According to MS-B86bl, a (010)-oriented orthorhombic CuAu3Mg2 surface in Cmmm, orthorhombic (film 13.4 angstroms in thickness) (remark: doubtful: it includes the strain energy of another functional's geometry) has a surface formation energy of 0.95 J/m2. According to SevenNet-0 (machine-learned potential), a (11-20)-oriented trigonal NiCo2Rh surface in P3m1, trigonal (film 6.4 angstroms in thickness) has a surface formation energy of 2.11 J/m2.